Computed values

formula	case	functional	remark	areal density of Ru-Al bonds from electrode to oxide [per nm²]	mean length of Ru-Al bonds from electrode to oxide [Å]	areal density of Ru-O bonds from electrode to oxide [per nm²]	mean length of Ru-O bonds from electrode to oxide [Å]
Ru(0001)/amorphous Al2O3/Ru(0001) MIM structure	interface no. 1	r2SCAN meta-GGA	one small model of the interface	4.2	2.70	5.3	2.10